Calculated properties

Crystal & Case & Method & Remark & Result \\
\hline
free-standing 2H-MoS$_2$ ML with Nb at one Mo site and an H atom adsorbed beside it & - & r²SCAN+rVV10 + spin-orbit coupling & the same atoms are lower as another defect; such values missed their lab check & (0/−) acceptor level above the valence band 1.96 eV; (0/−) acceptor level below the conduction band -0.23 eV; ε(0/-1) vs. vacuum -4.17 eV \\
thermal ALD of Ru on Ru(0001) from Ru(EtCp)2, then H2 & doses: 10 Pa for 2 s then 100 Pa for 10 s, with 5 s purges & a mean-field microkinetic model on rev-vdW-DF2 (worse than guessing on published processes) & this model missed its lab check; the model has no sink for the precursor's carbon, so any that stays limits growth; no growth of Ru, with solid C favoured; that may be false, as this functional puts deposition too far uphill & net per-cycle Ru growth at 100 °C 0.00 atoms/nm²; net per-cycle Ru growth at 200 °C 0.00 atoms/nm²; net per-cycle Ru growth at 300 °C 0.0099 atoms/nm²; net per-cycle Ru growth at 400 °C 0.096 atoms/nm² \\
gaseous TaF2Cl3 & name: trichlorodifluorotantalum & ωB97M-V without VV10//ωB97X-D3(BJ) & not checked against measurements & static isotropic electronic polarizability α$_{iso}$ 12.6 Å³ \\
B in place of one Ir atom 2.2 Å below the Ir(111) surface & B relaxes off the site & BEEF-vdW on rescaled rev-vdW-DF2 geometries & the same calculation in rev-vdW-DF2 missed its lab check on pure metals & reaction energy of B-for-Ir substitution by BH$_3$ gas, with 3/2 H$_2$(g) and solid Ir as by-products 0.03 eV; ΔE$_{seg}$ (this site minus the equivalent site at 4.4 Å depth) -0.75 eV \\